Computed values

hybrid DFT (HSE06) gives PbHo2O2 (Cmcm, orthorhombic) (temperature: 300) (remark: without scattering by electrons; metallic, and in good metals electrons carry most of the heat; the lattice part leaves out scattering by electrons, so may be too high) a κ_L along the highest-κ_L direction (BTE, HSE06, 300 K) of 7.56 W/(m K), a directionally averaged lattice thermal conductivity κ_L of the isotopically pure crystal at room temperature from the HSE06 phonon BTE of 5.27 W/(m K), a HSE06 lattice thermal conductivity in the a direction at room temperature from the phonon BTE of 1.43 W/(m K), a κ_lat along the b axis at room temperature from the phonon Boltzmann equation in HSE06 of 6.76 W/(m K) and a c-axis lattice thermal conductivity at room temperature from the Boltzmann transport equation with HSE06 of 7.56 W/(m K).
MPB, on r2SCAN with the gap of G0W0 from r2SCAN predicts that Rb2CdSnTe4 (I-42m) (gap: G0W0) has a minimum wavelength for anomalous GVD in a waveguide of 850 nm.
hybrid DFT (HSE06) gives orthorhombic Sb2Se3 (Pnma) a calculated band gap of 1.41 eV. Measurements on it find a band gap of 1.2 eV (orthorhombic, 0 K, approximate).
r2SCAN+rVV10 gives CaFe2O4-type BaLa2O4 a calculated band gap of 3.51 eV.
r2SCAN+rVV10 predicts that AgZn2AlS4 (I-42m, tetragonal) has a shear modulus G of 27 GPa and an elastic modulus (E) of 74 GPa.
r2SCAN+rVV10 predicts that AgSb2As (P4mm, tetragonal) has a volume per atom of 23.9 Å3/atom.
r2SCAN with the coupling to phonons gives NaCl-type ScSe (spin-orbit: if heavy) a Sommerfeld coefficient γ (r2SCAN, SOC-corrected where applicable) of 6.94 mJ/(mol K²).
DFT (r2SCAN) predicts that Gd3InO6 (R-3, rhombohedral) has an orientationally averaged coefficient of linear thermal expansion α_L at room temperature from fully quasiharmonic r²SCAN calculations of 6.5 ppm/°C and an absolute ratio of negative- to positive-Grüneisen mode contributions to thermal expansion at room temperature, calculated with r²SCAN of 3 %.
rev-vdW-DF2 gives Ta3WTe2S6 (Imm2, orthorhombic) a volume per atom of 21.0 Å3/atom.
r2SCAN+rVV10, from the optical spectrum predicts that Ti5Sn3 (P63/mcm, hexagonal) has a plasma frequency of the conduction electrons of 2.11 eV.
DFT (r2SCAN) predicts that the (100) surface of YMn4Ga4Al4 (I4/mmm) has a surface energy of 1.31 J/m2.
DFT (r2SCAN) predicts that CaNb2O4 (Pbcm, orthorhombic) has a shear modulus G of 88 GPa and an elastic modulus (E) of 224 GPa.